Simulation summary

[DFT-r2SCAN] CaMn3Au2 (space group P6/mmm): formation energy per atom = -0.34 eV per atom
[DFT-r2SCAN] rocksalt HfC (space group Fm-3m, No. 225): formation energy per atom = -1.09 eV per atom [experiment: formation enthalpy = -52.3 kcal/mol (298 K)]
[DFT-r2SCAN] GaHf3N5 (space group C2/m): formation energy per atom = -1.51 eV per atom
[DFT-r2SCAN] V4SiC3 (space group P63/mmc): formation energy per atom = -0.56 eV per atom
[r2SCAN+rVV10] NaSrAuHgAs2 (space group P21/m, No. 11): formation energy per atom = -0.68 eV per atom
[r2SCAN+rVV10] iron indium oxide (Fe3InO6) (space group P-3m1, No. 164): formation energy per atom = -1.70 eV per atom
[r2SCAN+rVV10] Na2CdGeS4 (space group Pmn21, No. 31): formation energy per atom = -0.92 eV per atom
[r2SCAN+U] Cu2RhO2F (space group P-1, No. 2): formation energy per atom = -1.02 eV per atom
[r2SCANh] strontium niobium oxide (Sr3Nb2O8) (space group R-3m, No. 166): formation energy per atom = -3.15 eV per atom
[r2SCAN+rVV10] indium tantalum fluoride (InTaF8) (space group P-1, No. 2): formation energy per atom = -3.21 eV per atom
[DFT-r2SCAN] manganese selenide (MnSe) (space group P4/nmm, No. 129): formation energy per atom = -0.91 eV per atom [experiment: MnSe (Fm-3m): formation enthalpy = -178 kJ/mol]
[r2SCAN+U] magnesium manganese scandium oxide (MgMnScO4) (space group P4/nmm, No. 129): formation energy per atom = -2.80 eV per atom
[DFT-r2SCAN] WNiRu intermetallic (space group P21/m, No. 11): formation energy per atom = 0.02 eV per atom
[r2SCAN+rVV10] barium strontium lead oxide (BaSr2PbO) (space group P4/mmm, No. 123): formation energy per atom = -1.66 eV per atom
[r2SCAN+rVV10] manganese titanium germanide (Mn2TiGe) (space group Fm-3m, No. 225): formation energy per atom = -0.30 eV per atom
[r2SCAN+rVV10] manganese vanadium telluride (MnV4Te4) (space group Cm, No. 8): formation energy per atom = -0.52 eV per atom
[DFT-r2SCAN] rubidium titanium telluride (Rb6Ti7Te14) (space group P-3, No. 147): formation energy per atom = -1.00 eV per atom
[r2SCAN+U] LiMo2O4 (space group Cc): formation energy per atom = -2.02 eV per atom
[DFT-r2SCAN] cobalt silicide (Co3Si5) (space group C2/m, No. 12): formation energy per atom = -0.28 eV per atom
[r2SCAN+U] sodium lanthanum iron oxide (NaLaFeO4) (space group P4/nmm, No. 129): formation energy per atom = -2.33 eV per atom
[DFT-r2SCAN] monoclinic TlGaSe2: formation energy per atom = -0.69 eV per atom
[DFT-r2SCAN] cesium potassium antimonide (CsK2Sb) (space group Fm-3m, No. 225): formation energy per atom = -0.57 eV per atom
[r2SCAN+U] cobalt rhodium oxide (CoRh3O6) (space group Pna21, No. 33): formation energy per atom = -0.99 eV per atom
[DFT-r2SCAN] NbRuIn2Sn3 intermetallic (space group P-421m, No. 113), spin polarization neglected: formation energy per atom = -0.01 eV per atom
[DFT-r2SCAN] SrCu2Sn2Bi4 intermetallic (space group P21/m, No. 11): formation energy per atom = -0.16 eV per atom
[r2SCAN+rVV10] SrTaCu2As3 (space group Pnma): formation energy per atom = -0.60 eV per atom
[DFT-r2SCAN] ThAlSi2 (space group P-6m2): formation energy per atom = -0.43 eV per atom
[DFT-r2SCAN] gallium germanide (Ga4Ge3) (space group C2/m, No. 12): formation energy per atom = 0.05 eV per atom
[DFT-r2SCAN] indium niobium tungsten nitride (InNbWN4) (space group R3, No. 146): formation energy per atom = -0.44 eV per atom
[r2SCAN+rVV10] P2S5 (space group C2, No. 5): formation energy per atom = -0.18 eV per atom [experiment: P4S10 (P-1): formation enthalpy = -309 kJ/mol (298 K)]
[r2SCAN+rVV10] CuSnOF7 (space group P-1): formation energy per atom = -1.99 eV per atom
[DFT-PBEsol] HfCrAs (space group Pnma): formation energy per atom = -0.63 eV per atom